First-principles data

Compound	Space group	System	Functional	Remark	Result
Al1 Ga1 Mg1 O4	C2/m, monoclinic	V_Ga⁰, 42-site supercell	r²SCAN	-	mean outward NN displacement Δr around the defect 0.118 Å; max. displacement of host atoms 0.219 Å
Ag1 Pt1	-	(10-11) film, t_film ≈ 9 Å, surface ∥ parent {20-21}_hex	HSE06	-	theoretical bandgap energy 0.00 eV
C6NH6Br3	P21/m	neutral C vacancy (site 6 of 6), 32-atom cell	r²SCAN+D4	-	theoretical width of the largest electronic gap close to EF 2.424 eV; theoretical energy separation between the highest filled and lowest empty states 0.701 eV
Ba1 Pd2 Sb2	-	(100) film, thickness ~7 Å, Pt replacing the outermost Pd atoms	PBEsol	-	theoretical bandgap energy 0.00 eV
Mn5Si3-type Zr5Si3	P63/mcm	Fe substituting for Zr (8-fold site), 1 in 20	HSE06	-	substitutional energy 1.33 eV
Ag6 O8 Zn1	Fm-3m, cubic	-	GAM	-	density of electronic states g(E) within roughly 0.4 eV on either side of the Fermi level 0.509 states/eV per atom
Cu1 In1 Sc1	P6₃/mmc, hexagonal	(11-20)-oriented surface, 6.7-Å-thick slab	LDA	doubtful	density of electronic states g(E) within roughly 0.2 eV on either side of the Fermi level 0.970 states/eV per atom
TaMo3Se7Te	P1	-	HSE06+D3(BJ)	-	density of electronic states g(E) within roughly 0.4 eV on either side of the Fermi level 0.257 states/eV per atom
Au1 In1 Pd2 Sn2	P-3m1, trigonal	(11-20)-oriented surface, 4.6-Å-thick slab	HSE06	doubtful: it includes the strain energy of another functional's geometry	surface formation energy 0.70 J/m^2
scheelite-type LuVO₄	I4₁/a, tetragonal	Ti_Lu, 1 out of 4	DD-r²SCANH	-	theoretical energy separation between the highest filled and lowest empty states 2.521 eV; net spin magnetic moment per cell 1 Bohr magnetons; largest single-site spin moment (m_max) 0.793 Bohr magnetons
Ga1 Mn1 Pd2	-	(100) film, thickness ≈ 8 Å, indexed as {110} in the underlying tetragonal cell, In substituted for the outermost Ga	LDA	-	density of electronic states g(E) within roughly 0.2 eV on either side of the Fermi level 0.612 states/eV per atom; largest single-site spin moment (m_max) 3.905 Bohr magnetons
Bi1 Mg8	I4/mmm, tetragonal	-	PET-OMat-S (machine-learned potential)	-	formation energy per atom -0.04 eV atom⁻¹
wolframite-type NiMoO₄	P2/c, monoclinic	Nb_Mo, 1 out of 4	PBEsol	-	net spin magnetic moment per cell 7 Bohr magnetons; largest single-site spin moment (m_max) 1.340 Bohr magnetons
Si2 W1 Zr2	P4/mbm, tetragonal	-	PET-OMat-S (machine-learned potential)	without LO-TO splitting	highest-frequency Γ mode without LO–TO splitting 435 cm-1
Lu5 Sc1 Si1 Zn5	Cmm2, orthorhombic	-	MACE-MPA-0 (machine-learned potential)	-	polycrystalline shear modulus in the Voigt-Reuss-Hill approximation 32.18 GPa; VRH-averaged elastic modulus E 83.15 GPa; maximum zone-centre vibrational frequency of the computational cell 237.0 cm-1; Sc₆Zn₅Si–Lu₆Zn₅Si mixing energy (Cmmm endmembers as reference) 2.985 meV atom⁻¹; Poisson's ratio (Hill) 0.292; vL (polycrystal) 3.568 km s⁻¹
PtCuAl	P-3m1	-	vdW-DF2	-	density of electronic states g(E) within roughly 0.2 eV on either side of the Fermi level 0.306 states/eV per atom